First-principles data

## monoclinic HfO2 (#14), N(O)–Ta(Hf) center, charge -1, spin 1/2, on the O site with 4 Hf at a mean 2.20 Å, about C1 symmetry, nucleus: Hf with 6 O at 2.06 to 2.26 Å and 1 N at 2.11 Å, 3.48 Å from the atom with the most spin
DD-PBE0 on HSE06 geometries results
remark: hardly checked against measurements for such a metal; the isotropic part lacks core polarization
A_iso(¹⁷⁷Hf): 20.6 MHz
dipolar ¹⁷⁷Hf hyperfine coupling constant T (A∥ = a_iso + 2T): -0.58 MHz